First-principles data

We ran r2SCAN+rVV10 on the HfS₃ (130) surface (No. 63) (S termination above S (out of HfS), Hf (out of HfS), S and S) and found that its outward displacement of the outermost S atoms relative to the slab centre is -0.11 Å.